Simulation summary

Formula; Symmetry; Functional; Result
Ba2ThF8; I4/mmm, tetragonal; DFT (r2SCAN); CBM effective mass 0.76 m₀
Ge2PoO6; P-31m, trigonal; DFT (r2SCAN); "valence-band hole effective mass within the ab plane 0.75 m₀; hole eff. mass (c direction) 0.47 m₀"
HoErGeBr2; P3m1, trigonal; r2SCAN+rVV10; VB1–VB2 splitting 0.00 eV
C24H20N2O10; P1, triclinic; r2SCAN+rVV10 shifted to the HSE06 gap; "optical absorption edge at 1 μm⁻¹ (direct transitions only) 3.39 eV; calculated absorption onset relative to the band gap 0.12 eV; optical absorption edge at 10 μm⁻¹ (direct transitions only) 3.94 eV; direct contribution to the absorption coefficient at 589 nm 0.00 per μm; photovoltaic efficiency limit of a 0.5 μm film from direct optical transitions 2.0 %"